## α-cristobalite SiO2(101) with 4.9 single silanols per nm², band of the symmetric C-H stretch of CH3 bonded to N (6 modes per cell) at the reacting site after the step O-H* + HfCp(NMe2)3 → O-Hf(NMe2)3* + CpH, 1.6 nm² cell
rev-vdW-DF2 results
remark: such values missed their lab check in r2SCAN+rVV10; the product may have lower forms
harmonic wavenumber (intensity-weighted mean): 2860 cm-1